Computed values

| formula | space group | case | theory | remark | result |
|---|---|---|---|---|---|
| Ga8P2As3Sb3 | Pm | Ge substituting for Ga (site 1 of 8), 1 in 16 | DFT (r2SCAN) | - | cell parameter a 8.218 angstrom; length of lattice vector b 4.123 angstrom; unit cell dimension c 11.58 angstrom; average distance from the dopant site to its 4 nearest neighbors 2.567 angstrom; lattice volume change on a per-atom basis 0.879 % |
| MgAg2SiSSe3 | Cm | (010) surface, 12.2 Å film | DFT-PBEsol | - | IP 5.7 eV |
| Sn2OF2 | #12 | neutral Sn vacancy (VSn) (3-fold site), 30-site supercell, all Δμ = 0 relative to the elemental phases | DFT (LDA) | doubtful: it includes the strain energy of another functional's geometry | defect formation energy 3.2 eV |
| V8Ga2C3N3 | #164 | - | hybrid DFT (HSE06) | - | average DOS within approximately ±0.4 eV of the Fermi level 0.407 states/eV per atom; Hill-averaged shear modulus G_H 138.9 GPa; Young's modulus (Voigt–Reuss–Hill average) 347.8 GPa; C11 395.5 GPa; C12 132.3 GPa; C13 160.0 GPa |
| K3ScCl6 | #148 | neutral Cl vacancy (VCl), 30-site supercell, all Δμ = 0 relative to the elemental phases | DFT-PBEsol | - | defect formation energy 4.0 eV |
| LaNi4Au | P-6m2 | neutral Ni vacancy (8-fold site), 36-atom cell | DFT (r2SCAN) | - | average DOS within approximately ±0.4 eV of the Fermi level 0.805 states/eV per atom; degree of spin polarisation around E_F -48.68 %; highest spin magnetic moment among all atomic sites 0.481 μ_B |
| ZrAg2 | #139 | (100) facet, thickness t = 3.5 Å | r2SCAN+SOC | - | E_surf 1.6 J/m2 |
| Pt2Au2Cu3 | P-1 | - | DFT (r2SCAN) | - | average DOS within approximately ±0.4 eV of the Fermi level 0.403 states/eV per atom |
| NiAs-type AlP | P63/mmc | (11-20) surface, 8.9 Å film | WC | doubtful: it includes the strain energy of another functional's geometry | E_surf 1.1 J/m2 |
| V2MoB4 | #71 | (100) facet, thickness t = 4.5 Å | DFT-PBEsol | - | E_surf 3.8 J/m2 |
| HfSHBr | - | Hf-site In (InHf) in a sheet, 1 of 9 replaced | TASK | doubtful | E_vac − E_F 6.7 eV |
| CaZrO3 | Cmcm | (010) surface, 10.3 Å film | DFT (r2SCAN) | - | electron affinity 1.0 eV |
| SrCd6Zn3Ag | #187 | - | DFT (r2SCAN) | - | crystal density 7.532 g/cm³; mean nearest-neighbor separation 2.819 angstrom; cell parameter a 7.786 angstrom; unit cell dimension c 4.477 angstrom; average distance from Zn to its 8 nearest neighbors 2.831 angstrom; average distance from Ag to its 8 nearest neighbors 2.828 angstrom |
| TaSn3S2Se6 | #10 | two-dimensional (2D) nanosheet, layer count 2 | r2SCAN+D3(BJ)+SOC | doubtful | E_vac − E_F 5.4 eV |
| Fr2NiH3F | #42 | - | hybrid DFT (HSE06) | - | formation energy -0.8 eV atom⁻¹ |
| Sc2TiZn3 | #123 | (110) facet, thickness t = 9.1 Å | HSEsol | - | E_vac − E_F 4.0 eV |
| Cd6Te5Se | I222 | - | MACE-MPA-0 (machine-learned potential) | - | polycrystalline transverse sound velocity 1.639 km/s; Θ_D (elastic) 173.6 K |
| VMo2NbS8 | #8 | neutral vanadium-on-Mo antisite (site 1 of 2), 24-site supercell, all Δμ = 0 relative to the elemental phases | DFT-PBEsol | doubtful: it includes the strain energy of another functional's geometry | defect formation energy 0.0 eV |
| HgZn4SeTe4 | #160 | Hg-site Sb (SbHg), 1 of 4 replaced | r2SCAN+D3(BJ)-ATM | - | ΔE_sub 1.7 eV |
| Sc4ZnN3 | #194 | N-site C (CN) (site 2 of 2), 5.56% C substitution | r2SCAN+D3(BJ)-ATM | - | average DOS within approximately ±0.4 eV of the Fermi level 0.370 states/eV per atom |
| ScNi2B2C | #139 | (100) facet, thickness t = 10.0 Å | DFT-PBEsol | - | E_surf 2.6 J/m2 |
| La3Ag2NiGa3 | P-62m | - | DFT (r2SCAN) | - | average DOS within approximately ±0.4 eV of the Fermi level 0.667 states/eV per atom |
| IrB | Pnma | (010) surface, 5.7 Å film | DFT-PBEsol | - | mean nearest-neighbor separation 2.054 angstrom; film thickness (nucleus to nucleus) 3.697 angstrom; shortest nearest-neighbor distance 2.031 angstrom |
| Cs2PtBi2 | Cmcm | - | PET-OMat-S (machine-learned potential) | - | incompressibility 14 GPa |